Simulation summary

HSE06 run on gallium(III) arsenide, H at an interstitial site complexed with an As antisite on the Ga site, overall spin moment 1 μB when the defect charge is 0, 0 μB when it is -1 (remark: one charge is never the lowest (negative U); such energies were too low in their lab check) finished: vertical emission energy if radiative (electron capture at charge 0) = 0.16 eV, vertical photoionization energy (electron release from charge -1) = 0.37 eV, vertical emission energy if radiative (hole capture at charge -1) = 0.98 eV, vertical photoionization energy (hole release from charge 0) = 1.19 eV
r2SCAN+rVV10 run on clean AlAs(001)-c(4×4)β, reaction As2(g) → As2* (adsorption of a growth species), 1.28 nm² cell (remark: not checked against measurements; a bond of the slab itself opens; includes a rearrangement of the surface) finished: adsorption energy (negative if bound) = -1.13 eV